Task: estimate the ωB97X-D3(BJ) result for gaseous RuI(CO)3 (name: tricarbonyliodoruthenium).
Answer: q_Hirshfeld(Ru) 0.27 e, q_Hirshfeld(I) -0.28 e, lowest sum of C and O Hirshfeld charges within one carbonyl ligand -0.06 e, most positive carbonyl ligand charge (Hirshfeld) 0.03 e, Hirshfeld spin population on the Ru atom 0.98 and Hirshfeld spin population on the I atom 0.00

Task: estimate the ωB97X-D3(BJ) result for gaseous RuOF2 (name: difluorooxoruthenium).
Answer: q_Hirshfeld(Ru) 0.74 e, q_Hirshfeld(O) -0.20 e and Hirshfeld atomic charge of each F -0.27 e

Q: What does ωB97X-D3(BJ) give for gaseous RuMeCl3⁻ (doublet, anion of: trichloro(methyl)ruthenium) (remark: a ground state's spin is unsure)?
A: The q_Hirshfeld(Ru) is 0.34 e, the sum of Hirshfeld atomic charges over the CH3 ligand is -0.20 e, the least positive Hirshfeld partial charge among the chlorine atoms is -0.40 e, the highest Hirshfeld charge on any Cl atom is -0.34 e, the Hirshfeld spin population on the Ru atom is 0.84 and the Hirshfeld-partitioned spin population of the methyl fragment is 0.01.

Task: estimate the ωB97X-D3(BJ) result for gaseous Ru(acac)2(CO) (name: bis(acetylacetonato)(carbonyl)ruthenium).
Answer: q_Hirshfeld(Ru) 0.49 e, Hirshfeld charge on each acetylacetonato ligand -0.21 e and total Hirshfeld charge of the carbon monoxide ligand -0.07 e